Crystal  Symmetry  Case  Functional  Remark  Result
FePtSe4  P21/c  on the lattice of FeNiSe4  GGA-PBEsol  -  density of states within about 0.4 eV of the Fermi energy 0.653 states/eV per atom; VRH shear modulus G 79.80 GPa; Young's modulus (Voigt–Reuss–Hill average) 209.6 GPa; ν_VRH 0.313; longitudinal acoustic velocity (polycrystalline average) 5.469 km/s; polycrystalline transverse sound velocity 2.852 km/s
trigonal HfVSn2S8  P3m1  (0001) biaxial strain, ε = -0.5%  LDA  -  density of states within about 0.4 eV of the Fermi energy 0.253 states/eV per atom; spin polarization around the Fermi energy 69.19 %; highest spin moment of any atom 1.075 Bohr magnetons
orthorhombic Sc3Hf2TiIr6  Cmmm  -  HSE  -  density of states within about 0.4 eV of the Fermi energy 0.353 states/eV per atom
trigonal Tc3Si2Te6  P-31c  at the lattice parameters of Mn3Si2Te6  MS0  doubtful: a missing or small moment may come from starting with too little spin, or none  density of states within about 0.4 eV of the Fermi energy 0.529 states/eV per atom
CoNiAgSb4  C2/m  -0.5% biaxial strain in the (010) plane  LDA  -  density of states within about 0.4 eV of the Fermi energy 0.567 states/eV per atom
tetragonal MnFe2Sn  P4/mmm  -  BLYP  -  density of states within about 0.4 eV of the Fermi energy 1.015 states/eV per atom; spin polarization around the Fermi energy -0.76 %; highest spin moment of any atom 2.771 Bohr magnetons
orthorhombic ZrTiNi2Ge2  Pmn21  -  r²SCAN  doubtful: the average over energy may be far from the value at the Fermi level itself, and can even change the other way  density of states within about 0.4 eV of the Fermi energy 0.470 states/eV per atom
tetragonal K2HfTaO6  I4/mmm  -  GGA-PBEsol  -  density of states within about 0.4 eV of the Fermi energy 0.478 states/eV per atom
tetragonal Hf2FeAl  P4/mmm  parallel (FM) spin order  GGA-PBEsol  doubtful  density of states within about 0.4 eV of the Fermi energy 0.646 states/eV per atom
trigonal FePbTeO6  P312  -  r²SCAN  doubtful  density of states within about 0.4 eV of the Fermi energy 0.263 states/eV per atom; spin polarization around the Fermi energy 70.64 %
Ag2Sb2MnSe6  C2  C2 order with 44% unlike pairs  HSE  -  density of states within about 0.4 eV of the Fermi energy 0.335 states/eV per atom; spin polarization around the Fermi energy 34.16 %; highest spin moment of any atom 4.394 Bohr magnetons
monoclinic V4Pd4AgAu3  C2  (001) biaxial strain, ε = +0.5%  r²SCAN  -  density of states within about 0.4 eV of the Fermi energy 0.842 states/eV per atom; spin polarization around the Fermi energy 42.16 %; highest spin moment of any atom 1.732 Bohr magnetons
HfTi3Sn2  P-3m1  -  rev-vdW-DF2  doubtful: the average over energy may be far from the value at the Fermi level itself, and can even change the other way  density of states within about 0.4 eV of the Fermi energy 0.928 states/eV per atom
orthorhombic MnAu2Ga  Pmmm  -  HSE  -  density of states within about 0.4 eV of the Fermi energy 0.282 states/eV per atom; highest spin moment of any atom 4.386 Bohr magnetons
orthorhombic RuCu3Al8  C222  (010) biaxial strain, ε = +3.6%  rSCAN  -  density of states within about 0.4 eV of the Fermi energy 0.375 states/eV per atom
cubic Y3ScS4  Pm-3m  -  GGA-PBEsol  -  density of states within about 0.4 eV of the Fermi energy 0.458 states/eV per atom
Ag12In3Au  Fmm2  -  r²SCAN  doubtful: the average over energy may be far from the value at the Fermi level itself, and can even change the other way  density of states within about 0.4 eV of the Fermi energy 0.277 states/eV per atom
tetragonal Hf2FeNi9  P4/mmm  -  GGA-PBEsol  -  density of states within about 0.4 eV of the Fermi energy 0.529 states/eV per atom; spin polarization around the Fermi energy -22.18 %; highest spin moment of any atom 3.052 Bohr magnetons
SnTe2  Pa-3  -1.5% biaxial strain in the (111) plane  r²SCAN  doubtful  density of states within about 0.4 eV of the Fermi energy 0.502 states/eV per atom
Nb6MoPd  Cmmm  -  TPSS  -  density of states within about 0.4 eV of the Fermi energy 0.843 states/eV per atom
tetragonal HfZr2Zn3  I4/mmm  ordered I4/mmm structure with 67% unlike-atom pairs  optPBE-vdW  -  density of states within about 0.4 eV of the Fermi energy 0.502 states/eV per atom
tetragonal ReNi5Al  P4/mmm  at the lattice parameters of MnNi5Al  LDA  -  density of states within about 0.4 eV of the Fermi energy 0.871 states/eV per atom
orthorhombic MnFe2PdNi2  Pmmm  4.5 GPa  BEEF-vdW  -  density of states within about 0.4 eV of the Fermi energy 0.938 states/eV per atom; highest spin moment of any atom 2.911 Bohr magnetons
trigonal Nb2Re2S5Te3  P3m1  -  r2SCAN+D3(BJ)  -  density of states within about 0.4 eV of the Fermi energy 0.738 states/eV per atom